Calculated properties

Si in Fd-3m, interstitial F at the 90° Shockley partial, Burgers vector 1/6⟨112⟩, line along ⟨110⟩, glide plane (111), core structure: glide set, with the double-period reconstruction, one defect per 15.4 Å of line | HSE06 on r2SCAN geometries (remark: the same calculation in r2SCAN missed its lab check) | binding energy to the dislocation (positive if they attract, Fermi level 0.09 eV above the valence band): 0.85 eV | binding energy to the dislocation (positive if they attract, Fermi level 0.97 eV above the valence band): 1.06 eV